DFT results

| Compound | Symmetry | Method | Site magnetic moment (max.) [Bohr magnetons] | Saturation magnetization [T] | min(E<sub>non</sub>-FM) − E<sub>FM</sub> [meV per magnetic atom] | experimental value |
|---|---|---|---|---|---|---|
| inverse trirutile Cr2WO6 | P42/mnm | r2SCAN+U | 2.40 | 0.00 | -10 | ordered moment = 2.14 μB (for Cr, 4.2 K) |
| GdZnCl<sub>5</sub> | P4/n | r2SCAN | 6.94 | 0.00 | -1 | - |